Computed values

Calculations on orthorhombic As<sub>4</sub>BaCr<sub>2</sub>Cu<sub>2</sub>Sr [C222] with SevenNet-l3i5 (machine-learned potential) yield a G<sub>H</sub> of 20.87 GPa, a VRH Young's modulus of 55.50 GPa, a highest zone-center phonon frequency of the computed cell of 234.2 cm^-1, an alloy formation enthalpy from the I-4m2 parent compounds BaCuCrAs<sub>2</sub> and SrCuCrAs<sub>2</sub> of 5.196 meV per atom, a Poisson's ratio (Voigt–Reuss–Hill average) of 0.330 and a longitudinal sound speed in the polycrystalline material of 3.732 km/s.

With MACE-MPA-0 (machine-learned potential), we obtain for monoclinic Cu<sub>3</sub>NaO<sub>2</sub> [P2] a G<sub>H</sub> of 5.66 GPa, a VRH Young's modulus of 16.49 GPa, a Poisson's ratio (Voigt–Reuss–Hill average) of 0.456, a longitudinal sound speed in the polycrystalline material of 3.891 km/s, a transverse acoustic velocity v<sub>T</sub> in polycrystalline form of 1.108 km/s and an elastic-constant Debye temperature T<sub>D</sub> of 153.4 K.